DFT results

zinc-blende ZnO, (110)-oriented surface, 4.8 Å film / PBEsol / surface energy σ: 1.1 J m⁻²